Computed values

tetragonal LuYLi2S4 (I-4m2) / PBEsol / bulk modulus B0 61 GPa
rhombohedral AlZr6N (R-3) / PBEsol / bulk modulus B0 114 GPa
SrRu2GeP (I4mm) / PBEsol / bulk modulus B0 96 GPa
cubic AuFe4Ti (F-43m) / PBEsol (remark: doubtful) / bulk modulus B0 197 GPa
tetragonal CoRhBaSb2 (I-4m2) / PBEsol / bulk modulus B0 66 GPa
orthorhombic Rh2Nb (Cmmm) / HSE06 / bulk modulus B0 270 GPa
Ta2Ge3 (I4/mmm) / PBEsol / bulk modulus B0 163 GPa
rock-salt thallium(I) chloride / LDA / bulk modulus B0 30 GPa [experiment: TlCl (cubic, Pm-3m): bulk modulus 23.56 GPa]
CaLaAsTe (R3m) / PBEsol / bulk modulus B0 52 GPa
monoclinic Os2Ca2SiGeC (Cm) / PET-OMat-S (machine-learned potential) / bulk modulus B0 97 GPa
trigonal AuMgBa2 (P3m1) / PBEsol / bulk modulus B0 14 GPa
monoclinic strontium pyrovanadate (Sr2V2O7) (C2/m) / PET-MAD-S 1.6 (machine-learned potential) / bulk modulus B0 66 GPa
hexagonal VHfTaN3 (P-6) / PBEsol / bulk modulus B0 279 GPa
MgYScHfO6 (R3) / PBEsol / bulk modulus B0 152 GPa
trigonal Bi2Ca2Ba (P-3m1) / r2SCAN / bulk modulus B0 29 GPa
tetragonal lithium tetraselenophosphate (Li3PSe4) (I-42m) / optPBE-vdW / bulk modulus B0 28 GPa
Sc2Cd (P63/mmc) / HSE06 / bulk modulus B0 68 GPa
orthorhombic Rb2GeAs2 (Ibam) / PET-MAD-S 1.6 (machine-learned potential) / bulk modulus B0 21 GPa
orthorhombic TiCdCu2S2Se2 (Fmm2) / PET-OMat-S (machine-learned potential) / bulk modulus B0 65 GPa
cubic MoWTa2 (F-43m) / r2SCAN / bulk modulus B0 249 GPa
tetragonal PbTa2 (I4/mmm) / SOGGA / bulk modulus B0 165 GPa
tetragonal CuCdY (I4mm) / PBEsol / bulk modulus B0 75 GPa
BaHfAs2 (P63/mmc) / HSE06 / bulk modulus B0 68 GPa
cubic Cd4Mo (Im-3m) / HSE06 / bulk modulus B0 41 GPa